We ran HSE06 hybrid DFT on a neutral arsenic antisite on the iridium site (AsIr) in IrZrAs (space group #157) (cell size N_atoms = 27) and found that its density of states within about 0.4 eV of the Fermi level is 0.338 states/eV per atom.